[Zr(C6H8N3O2)(OH)3] dissolved in water, distorted octahedral, singlet, ligand bound by 1 amine N, 1 carboxyl O and 1 ring N, protonated at ring N; ligand, in any protonation state: L-histidinate by ωB97M-V/SMD//B3LYP-D4 with no outer waters => HOMO energy -8.963 eV, LUMO energy (may be a diffuse state) 0.755 eV, continuum solvation energy -175.6 kJ/mol, dipole moment 14.42 D